According to DFT-r2SCAN, O-vacancy defect near the interface of an amorphous Al2O3 film on amorphous In3GaZn2O8 (1.3 Å deep in a-Al2O3, measured from interface 1) (remark: one site in one model; shallow levels aren't counted; a nearby site is lower; a lower state of another sort isn't counted; a lower structure may be missing) has a stable charge across the gap of amorphous In3GaZn2O8 of 2 e.